DFT results

Compound, System, Method, Remark, Cl–Ta bond length [Å], Interatomic distance of the Cl-Hf bond (adsorbate to substrate) [Å], z coordinate relative to the highest non-hydrogen atom of the slab without adsorbate [Å]
amorphous HfO2 with 6.7 OH groups/nm², "Cl atom (bonded to Ta, and to Hf of the surface) of intact adsorbed TaCl5, adsorbed at an areal density of 0.84/nm²", r²SCAN+rVV10, "one small patch, and a learned potential made the glass; a bond of the surface opens", 2.59, 2.66, 1.0